Computed values

formula; theory; result
magnesium oxide (100) on top of aluminum tetraoxycarbide (010); r2SCAN+rVV10; "work per unit area to separate the interface into two free surfaces 0.718 J/m²; shortest interatomic distance across the interface 1.89 Å; interface dipole (ID) -1.44 eV"
P21/m Ta2Se3(10-1) on I4/mmm WSi2(001); r2SCAN+rVV10; "work per unit area to separate the interface into two free surfaces 0.919 J/m²; shortest interatomic distance across the interface 2.46 Å; interfacial contact potential -0.0581 eV"